crystal & symmetry & case & method & result & expt. \\
\hline
Sn2GeF6 & P-1 & - & r²SCAN & elastic stiffness constant C$_{44}$ 5.8 GPa; elastic stiffness constant C$_{55}$ 7.6 GPa; elastic stiffness constant C$_{66}$ 11.1 GPa; elastic stiffness constant C$_{14}$ -0.9 GPa; elastic stiffness constant C$_{15}$ -3.2 GPa; elastic stiffness constant C$_{16}$ -0.2 GPa & - \\
RbMn3O8 & C2/m & - & HSE & theoretical VBM–CBM gap 0.87 eV & - \\
actinium platinum oxide Ac$_3$PtO$_6$ & P2/m, no. 10 & - & HSE & theoretical VBM–CBM gap 1.57 eV & - \\
Mg3V2O8 & Cmce & - & GW (G0W0 from r2SCAN) & theoretical minimum direct band gap 5.87 eV; VBM quasiparticle weight Z 0.75; Z$_{CBM}$ 0.75 & optical gap = 3.85 eV (fundamental absorption boundary, optical absorption) \\
Ti6Zn5In & Immm & - & r²SCAN & D(E$_F$) 0.46 per eV per atom & - \\
silver vanadium telluride AgV$_4$Te$_8$ & R$\bar{3}$m, no. 166 & - & r2SCAN+rVV10 & absolute local spin moment on V including SOC 1.68 Bohr magnetons & - \\
Fr2YAgCl6 & Fm-3m & - & r2SCAN+rVV10 & average QTAIM atomic volume of Fr 41.7 Å3; average QTAIM atomic volume of Ag 18.7 Å3; average QTAIM atomic volume of Y 13.7 Å3; average QTAIM atomic volume of Cl 31.4 Å3 & - \\
Ni5Pt & P4/mmm & - & r²SCAN & net magnetic moment μ 0.68 Bohr magnetons per atom & - \\
C$_{17}$H$_{10}$F$_5$FeNO & P2$_1$, no. 4 & 57Fe Mössbauer spectrum & r2SCAN+rVV10 & Fe Mössbauer isomer shift with respect to α-iron 0.41 mm/s; ΔE$_Q$(Fe) 1.93 mm/s; Fe-site V$_{zz}$ 11.3 ×10²¹ V/m²; asymmetry parameter η of the Fe EFG tensor 0.37 & - \\
C15 DyMn$_2$ & - & - & r²SCAN & interband ε$_2$ at 3 eV 12; interband ε$_2$ at 5 eV 6.5 & - \\
Mn$_4$ZnSiC$_2$ & P$\bar{6}$m2, no. 187 & - & r²SCAN & C-site V$_{zz}$ 0.39 ×10²¹ V/m²; asymmetry parameter η of the C EFG tensor 0.00 & - \\
Ba-Mg-Zn compound Ba$_3$Mg$_3$Zn$_8$ & Immm, no. 71 & - & r²SCAN & barium 5p occupation number per atom 6.0; E$_F$-referenced center of mass of the occupied Ba 5p partial DOS -13.63 eV; zinc 3d occupation number per atom 10; E$_F$-referenced center of mass of the occupied Zn 3d partial DOS -7.30 eV & - \\
lanthanum ruthenium antimonide La$_6$RuSb$_2$ & P$\bar{6}$2m, no. 189 & - & r2SCAN+rVV10 & calculated density 7.06 g/cm³ & - \\
La2SiO4I2 & P-1 & - & r2SCAN+rVV10 & elastic stiffness constant C$_{24}$ -0.9 GPa; elastic stiffness constant C$_{25}$ 0.7 GPa; elastic stiffness constant C$_{26}$ -0.2 GPa; elastic stiffness constant C$_{34}$ -0.1 GPa; elastic stiffness constant C$_{35}$ -0.2 GPa; elastic stiffness constant C$_{36}$ 0.0 GPa & - \\
indium tantalum fluoride InTa$_2$F$_{11}$ & Ibam, no. 72 & - & r2SCAN+SOC & valence-band spin splitting 0.00 meV; k-linear spin-splitting coefficient of the valence band 0.00 eV Å; conduction-band spin splitting 0.00 meV; CB spin-splitting coefficient α 0.00 eV Å & - \\
Ba2InSn3 & Cm & - & r²SCAN & interband ε$_2$ at 0.5 eV 14; interband ε$_2$ at 0.75 eV 8.9; interband ε$_2$ at 1 eV 8.6; interband ε$_2$ at 1.25 eV 10; interband ε$_2$ at 1.5 eV 12; interband ε$_2$ at 2 eV 15 & - \\
Y4ScSe5 & I4/mmm & - & r²SCAN & small-sphere absorption in water over the 400–700 nm range 51 μm²/μm³; small-sphere absorption in water over the 700–1350 nm range 6.0 μm²/μm³ & - \\
copper indium selenide CuIn$_2$Se$_4$ & I$\bar{4}$, no. 82 & - & r2SCAN+rVV10 & interband ε$_2$ at 0.5 eV 15; interband ε$_2$ at 0.75 eV 8.6; interband ε$_2$ at 1 eV 2.8; interband ε$_2$ at 1.25 eV 1.2; interband ε$_2$ at 1.5 eV 0.76; interband ε$_2$ at 2 eV 0.84 & - \\
YPd2In2 & P21/m & - & r²SCAN & small-sphere absorption in water over the 400–700 nm range 17 μm²/μm³; small-sphere absorption in water over the 700–1350 nm range 5.5 μm²/μm³ & - \\
Ta4WGeB2 & I4/mcm, tetragonal & - & r²SCAN & maximum ρλ over the transport axes 24.6 ×10⁻¹⁶ Ω m² & - \\
FrYSe4 & P4/nbm & - & r2SCAN+rVV10 & volume per atom 29.8 Å3/atom & - \\
Ti-Bi compound Ti$_2$Bi & I4/mmm, no. 139 & - & r²SCAN & D(E$_F$) 0.50 per eV per atom & - \\
cesium neptunium bromide CsNpBr$_6$ & P$\bar{3}$1c, no. 163 & - & r2SCAN+U & hull distance 84 meV atom⁻¹; calculated density 4.20 g/cm³ & - \\
Sr-Mg-Rh compound Sr$_2$Mg$_3$Rh$_2$ & C2/m, no. 12 & - & r²SCAN & elastic stiffness constant C$_{11}$ 69.1 GPa; elastic stiffness constant C$_{12}$ 27.5 GPa; elastic stiffness constant C$_{13}$ 28.3 GPa; elastic stiffness constant C$_{22}$ 75.7 GPa; elastic stiffness constant C$_{23}$ 47.7 GPa; elastic stiffness constant C$_{33}$ 75.2 GPa & - \\
V-W-Mo compound V$_5$W$_5$Mo$_2$ & C2/m, no. 12 & - & r²SCAN & E$_{form}$ -0.10 eV per atom & - \\
KZrSe$_2$F & P2$_1$/m, no. 11 & - & r2SCAN+rVV10 & hull distance 0.0 meV atom⁻¹; E$_{coh}$ 4.89 eV per atom; calculated density 4.12 g/cm³ & - \\
Cs$_5$P$_2$Br$_2$ & Cmce, no. 64 & - & r2SCAN+rVV10 & m(P) 0.14 Bohr magnetons & - \\
MoPt6Al & P4/mmm & - & r²SCAN & interband ε$_2$ at 3 eV 24; interband ε$_2$ at 5 eV 6.8 & - \\
Ta-Mo-Co compound TaMoCo$_6$ & P$\bar{6}$m2, no. 187 & - & r²SCAN & Ta-site V$_{zz}$ -7.13 ×10²¹ V/m²; asymmetry parameter η of the Ta EFG tensor 0.20; absolute value of the nuclear quadrupole coupling constant of tantalum 546 MHz; maximum tantalum nuclear quadrupole resonance (NQR) frequency 117 MHz; Mo-site V$_{zz}$ -3.75 ×10²¹ V/m²; asymmetry parameter η of the Mo EFG tensor 0.64 & - \\
yttrium titanium rhodium germanide Y$_2$TiRh$_4$Ge$_3$ & P$\bar{4}$m2, no. 115 & - & r²SCAN & small-sphere absorption in water over the 400–700 nm range 14 μm²/μm³; small-sphere absorption in water over the 700–1350 nm range 5.5 μm²/μm³ & - \\
potassium beryllium indium iodide KBeInI$_4$ & P2$_1$/m, no. 11 & - & r2SCAN+rVV10 & K-site V$_{zz}$ -1.01 ×10²¹ V/m²; asymmetry parameter η of the K EFG tensor 0.62; absolute value of the nuclear quadrupole coupling constant of potassium 1.47 MHz; maximum potassium nuclear quadrupole resonance (NQR) frequency 0.782 MHz; Be-site V$_{zz}$ -0.054 ×10²¹ V/m²; asymmetry parameter η of the Be EFG tensor 0.30 & - \\
Hf-Zr-Mn-Rh compound HfZrMnRh & F$\bar{4}$3m, no. 216 & - & r²SCAN & interband ε$_2$ at 3 eV 18; interband ε$_2$ at 5 eV 12 & - \\